Simulation summary

At the BEEF-vdW + harmonic transition-state theory on rescaled rev-vdW-DF2 geometries and vibrations level, near-surface F out-diffusion in Mo(100) (8 F* per cell, areal density 10.1 nm⁻², weakest-binding F emerging from its minimum-energy site ≤ 2.15 Å deep to its minimum-energy surface site, other F* staying adsorbed) (remark: not checked against measurements; a lower route may have been missed; the saddle leads to a state with another adatom moved; almost no barrier, so only a formal rate) shows a log₁₀(k/s⁻¹) at 200 °C of 12.9, a log₁₀(k/s⁻¹) at 300 °C of 12.9 and a log₁₀(k/s⁻¹) at 400 °C of 12.9. At the DD-r2SCAN level, Ir on the Ga site (IrGa) in zinc-blende gallium monoarsenide (total magnetic moment 1 μB for q = +1 and 2 μB for q = 0) (remark: the spin is unsure) shows a total mass-weighted distortion ΔQ (+1/0) of 2.32 amu^½ Å and a maximum ionic displacement between the +1 and 0 charge states of 0.10 Å. At the r2SCAN on HSE06 geometries level, C on N's site next to Si on N's site in beta-Si3N4 in P63/m (charge +1, spin 1/2, on the N site with 3 Si at a mean 1.73 Å and the N site with 3 Si at a mean 1.73 Å, about C1 symmetry, nucleus: Si with 3 N at 1.69 to 1.70 Å and 1 Si at 2.32 Å, 2.32 Å from the atom with the most spin) (remark: this charge is never the stable one) shows a ∫(ρ↑ − ρ↓) dV over the atom's Voronoi cell of 0.167 electrons. At the PBEsol level, Sn-substituted perovskite SrZrO3 (6 Sn on Zr sites per 8 formula units) (one quasirandom cell at its zero-stress lattice parameters, P21/m space group, pseudocubic axes ordered a ≤ b ≤ c) (remark: not checked against measurements) shows a unit cell parameter a of 4.055 Å, a b lattice parameter of 4.055 Å, a unit cell parameter c of 4.057 Å, a formula-unit volume of 66.71 Å3, an average cation–anion–cation bond angle between linked octahedra of 156.2 ° and a max. cell-angle deviation from 90° of 0.3 °. At the HSE06 ΔSCF on r2SCAN+rVV10 geometries level, a C atom (bonded to 3 H and C; one of 4 alike) of intact adsorbed Zr(NEtMe)4 on bare Si(100), with buckled dimers (p(2×2)) (coverage 0.42 per nm²) (remark: its lab check passed, but had no case like this; partly dissociated, with a bond stretched by over 18%) shows a C 1s binding energy (referenced to the vacuum level of the adsorbate-free surface, calibrated to one measured line) of 290.25 eV. According to r2SCAN+rVV10, the reaction O-Ti(NMe2)3* → O-TiH(NMe2)2* + MeN=CH2 (β-hydride elimination; following O-H* + Ti(NMe2)4 → O-Ti(NMe2)3* + HNMe2; the grafted Ti is bonded to one O of the surface) on hydroxylated anatase TiO2(001) (4.7 terminal OH nm⁻²) (surface supercell of 1.28 nm²) (remark: not checked against measurements; the saddle may be that of another motion; the starting surface has a lower form) has an activation energy Ea of 2.15 eV, a reverse barrier height with respect to the products in their adsorbed state of 0.39 eV and an overall activation energy, largest rise from any state to a later one, with desorption included of 2.67 eV. According to r2SCAN, an O atom (bonded to 1 In and 2 Zn; to 1 In and 3 Zn without the defect; 1.87 Å from the defect) at an O vacancy (charge +2; the missing O was bonded to 1 In and 3 Zn; nearest metals Zn at 1.8 Å, Zn at 2.0 Å, Zn at 2.2 Å, In at 2.4 Å and Ga at 3.5 Å) in amorphous indium gallium zinc oxide with an atomic ratio of In:Ga:Zn = 1:1:4 (remark: not checked against measurements; a learned potential made the glass; without the cell's charged background, about 0.2 eV higher per unit of positive charge; with the core hole its sign may differ) has an initial-state O 1s core-level binding energy shift relative to the O average in the defect-free film of 0.60 eV and a defect-induced initial-state shift in the O 1s binding energy of the same atom of 0.40 eV. At the RPBE//r2SCAN+rVV10 level, the reaction O-WCl4* + N2H4 → O-WCl3(NHNH2)* + HCl (co-reactant's ligand exchange; following O-H* + WCl5 → O-WCl4* + HCl; the grafted W is bonded to one O and one OH of the surface) on α-cristobalite SiO2(101) with 4.9 Q3 silanols (single Si-OH) per nm² (surface supercell of 1.63 nm²) (remark: not checked against measurements) shows an adsorption energy before reaction, E(adsorbed) − E(separated) of -1.21 eV and an E_rxn at the most stable site found (separated products vs. separated reactants) of -0.45 eV. According to HSE06, Sr on the Al site (SrAl) in w-aluminium nitride (total magnetic moment 2 μB for q = +1 and 1 μB for q = 0) (remark: such energies were too low in their lab check) has an Eem^vert (e⁻ capture, initial q = +1) of 4.16 eV, a vertical absorption energy for exciting an electron from the defect at charge 0 to the conduction band of 5.54 eV, an Eem^vert (h⁺ capture, initial q = 0) of 0.05 eV and a vertical optical ionization energy, hole to the valence band, initial charge state +1 of 1.43 eV. According to ωB97M-V/SMD//B3LYP-D4, the aqueous cleavage of the In-O bond of In(OH)2(H2O)-OSn(OH)3 (a cluster model of an oxide of In, Ga, Zn or Sn, such as IGZO or ITO) by oxalic acid (3 further explicit waters, etchant at 1 mol/L, a path on which the metal first binds the new group) (remark: this method missed its lab check; a lower path may exist; the metal has fewer neighbors than in many solids, so may react far more easily than its film; the metal may hold too few waters; ωB97M-V's barriers on metals are below measured ones; forms with a further bridge, which can be much lower, were left out) has an in vacuo electronic energy contribution to the free energy of activation at 25 °C of -41.2 kJ mol⁻¹, a ΔΔG‡_solv (continuum model, 25 °C) of 176.4 kJ mol⁻¹, a zero-point component ΔE_ZPE of the Gibbs activation energy at 25 °C of -1.4 kJ mol⁻¹ and a finite-temperature enthalpy correction to the Gibbs free energy barrier (without ZPVE) at 25 °C of -0.3 kJ mol⁻¹. According to r2SCAN+rVV10, pristine rutile GeO2(110) after adsorption of 3.7 HF/nm² (cell area 1.07 nm²) (remark: from a provisional projection; sensitive to the slab's thickness) has an ICOHP(F-Ge), mean for added F bonded to 1 Ge of -6.69 eV and a mean ICOBI per F–Ge bond, added F with 1 Ge neighbours of 0.55. At the r2SCAN ΔSCF on r2SCAN+rVV10 geometries level, a Hf atom (bonded to 4 N, and to O and N of the surface) of intact adsorbed Hf(NMe2)4 on monoclinic HfO2(001) after amination, with bridge-bonded NH2 at 3.8 nm⁻² and bridge-bonded OH at 3.8 nm⁻² (at a coverage of 0.95/nm²) (remark: its lab check passed, but had no case like this; the surface is metastable, as it has a lower form; at best metastable, as a reacted form is lower; less sure for a transition metal in a compound) shows a Hf 4f7/2 binding energy shift relative to the substrate peak of -0.90 eV, an initial-state part of BE(Hf 4f7/2) − BE(substrate Hf 4f7/2) of -0.86 eV and a Hf 4f7/2 final-state shift vs. the substrate line of -0.04 eV. According to rev-vdW-DF2//r2SCAN+rVV10, the reaction HBr(g) → Br(surface) + 1/2 H2(g) on rearranged bare C54-TiSi2(001) carrying 0.6 adsorbed Br per nm² (cell area 1.57 nm²) (remark: not checked against measurements; a rebuilt layer, which a real surface needn't reach) has a mean reaction energy between zero coverage and this coverage of -1.82 eV. According to r2SCAN, cleavage through a sheet of Sc on Ga sites in the (10-10) plane of gallium mononitride in P63mc (wurtzite (B4), planar density of Sc: 1.51 at./nm² (1 per 4 planar primitive cells), electrically neutral cell, cut through the 1.84 Å interlayer gap, termination: Ga and N on both sides, Sc on the relaxed post-cleavage surface) (remark: on a k-mesh that may miss the band edges) has a calculated energy gap of the slab with surface states taken into account of 1.98 eV. At the r2SCAN+rVV10 level, one H atom on a free-standing graphene sheet bearing a Stone–Wales defect (where the atom lands) shows a distance from the midplane of the sheet of 1.58 Å, an AIM atomic charge q(H) of 0.07 e, a magnetic moment on H within the projector augmented-wave sphere of 0.02 Bohr magnetons, a shortest distance between the guest H and the C atoms of the sheet of 1.11 Å and a maximum displacement d_max of any atom in the sheet of 0.71 Å. According to r2SCAN, the Nb–vacancy complex (NbZr–VZr) in monoclinic zirconium oxide in P21/c (charge -3, atom: O with 1 Nb at 1.86 Å and 1 Zr at 2.03 Å, 1.9 Å from the defect) has a ground-state Bader charge of O of -1.10 e and a change in O Bader charge relative to the perfect crystal of 0.20 e. At the optB86b-vdW on r2SCAN geometries level, Pt on the Al site (PtAl) in Sc-Al compound ScAl in Pm-3m (remark: not checked against measurements) shows a defect formation energy of dissolved Pt, chemical potentials fixed by bulk Pt and bulk Al of -1.27 eV. At the rev-vdW-DF2 level, Ru(Me-amd)2(CO)2 adsorbed on Al-terminated RuAl(100) precovered with 1.9 Me-amd per nm² (1.61 nm² cell, Me-amd: N,N'-dimethylacetamidinate) shows a minimum bond length from adsorbed-species nitrogen to surface aluminum of 1.98 Å, a minimum bond length from adsorbed-species oxygen to surface aluminum of 2.01 Å, a minimum bond length from adsorbed-species carbon to surface aluminum of 2.05 Å, a max. Ru-N bond length (adsorbate) of 2.13 Å, a max. C-N bond length (adsorbate) of 1.46 Å and a longest carbon-carbon bond length in the adsorbate of 1.51 Å. At the rev-vdW-DF2 level, the elementary step PCH3* → CH3* + P* on the Al/Cu-terminated θ-CuAl2(101) surface (remark: not checked against measurements) shows a reaction energy with each species adsorbed separately of -0.15 eV. According to HISS, P on the O site (PO) in zincite (zinc monoxide) (total magnetic moment 1 μB for q = 0 and 0 μB for q = -1) (remark: the carrier changes its orbital on the way; such barriers missed their lab check, and real ones can be far lower) has an Eb,n (classical, CC diagram, q = 0 before capture) of 0.04 eV, a Marcus electron-capture barrier, q = 0 of 0.05 eV and a Marcus barrier for hole capture in charge state -1 of 0.84 eV. At the r2SCAN ΔSCF level, the N–Ti complex (NO–TiHf) in ordered Hf0.5Zr0.5O2 in Pc (polar orthorhombic phase, Hf and Zr in alternate (001) planes, charge -1, on the O site with 2 Hf at 2.12 to 2.24 Å and 2 Zr at 2.15 to 2.26 Å, atom: N with 1 Ti at 1.90 Å, 2 Zr at 2.15 to 2.26 Å and 1 Hf at 2.23 Å, part of the defect) (remark: such values missed their lab check) shows a N 1s binding energy minus that of nitrogen substituting for oxygen in charge state -1 of 0.28 eV, an initial-state contribution to the N 1s core-level shift relative to substitutional N on the O site in charge state -1 of 0.46 eV and a N 1s XPS shift due to final-state effects (referenced to nitrogen substituting for oxygen in the -1 charge state) of -0.18 eV. According to HSE06 ΔSCF on r2SCAN+rVV10 geometries, a C atom (in a molecule with no bond to the surface; bonded to 2 O and C) of intact adsorbed tBuCOOH on hydroxylated (0001) surface of α-Al2O3 with a bridging OH density of 15.3 nm⁻² (at a coverage of 0.73/nm²) (remark: less sure, as electrons probably drifted into a level that the hole pulls down) has a C 1s binding energy (referenced to the vacuum level of the adsorbate-free surface, calibrated to one measured line) of 293.37 eV. At the HSE06-D3(BJ)//r2SCAN+rVV10 level, the etch step (*Ge)2(*GeH)Ge• + HF(g) → (*Ge)2(*GeH)GeF + H(g) (the dangling bond taking F from HF) on (100) germanium with a 2×1 dimer reconstruction and every dimer atom singly H-terminated (in-plane cell area of 1.28 nm²) (remark: its k-points omit Γ, so the gap may be too wide) shows a calculated band gap of the thin slab before the reaction step, including surface states of 1.09 eV, an energy of the highest occupied state of the initial slab, referenced to vacuum of -5.12 eV, a slab conduction band minimum (CBM) including surface states, relative to vacuum, before reaction of -4.03 eV, a calculated thin-slab band gap including surface states after the reaction step and removal of any gaseous product of 1.75 eV, a vacuum-referenced energy of the slab's highest occupied state after reaction and desorption of any volatile product of -5.41 eV and a vacuum-aligned lowest unoccupied level of the product slab, free of gaseous products of -3.66 eV. At the r2SCAN level, oxygen vacancy with incorporated nitrogen near the interface between amorphous HfO2 and the amorphous In2O3 beneath it (at a depth of 2.0 Å in amorphous HfO2 from interface 1) (remark: one site in one model; a lower state of another sort isn't counted; a lower structure may be missing; the passivant doesn't stay bonded at the defect; includes a wider rearrangement of the stack; not checked against measurements) shows an energy released on binding a free N atom, with the Fermi level at the valence-band maximum of amorphous In2O3 of 5.44 eV.